DFT results

1. OH-terminated monoclinic HfO2(-111) (2.3 terminal and 2.3 bridging OH nm⁻²), HfCl4 adsorbed on a full inhibitor layer of aniline (bound by aniline + OH* → C6H6N* + H2O; 4.6 per nm²), lateral cell area: 1.31 nm²: r²SCAN+rVV10 (remark: not checked against measurements) molecular adsorption energy (negative if bound) -0.37 eV
2. OCH3-functionalized α-cristobalite SiO2(101) (4.9 groups nm⁻²), Mo(CO)6 adsorbed, lateral cell area: 1.63 nm²: rev-vdW-DF2//r²SCAN+rVV10 (remark: not checked against measurements; a lower, reacted state exists) molecular adsorption energy (negative if bound) -0.38 eV
3. clean (100)-oriented TiN surface, bis(ethylcyclopentadienyl)ruthenium adsorbed on a full inhibitor layer of pentanenitrile (bound by BuCN → C5H8N* + ½ H2; 2.8 per nm²), less one molecule per cell,, lateral cell area: 1.78 nm²: rev-vdW-DF2//r²SCAN+rVV10 (remark: not checked against measurements; its electronic state is in doubt) molecular adsorption energy (negative if bound) -1.25 eV